Simulation summary

Formula & Space group & Case & Functional & Result \\
\hline
PbGe3SeSTe2 & #6 & substitutional Br impurity at the Se site (Br(Se)), site fraction 1/4 & LDA & calculated largest E_g near the Fermi energy 0.289 eV; calculated occupied-unoccupied gap 0.000 eV \\
alpha-cobalt (10-10) & #194 & 10.6 Å thick & PBEsol & average distance from each atom to its closest neighbor 2.413 angstrom; distance between the top and bottom atomic planes of the slab 9.060 angstrom; closest atom–atom distance 2.391 angstrom \\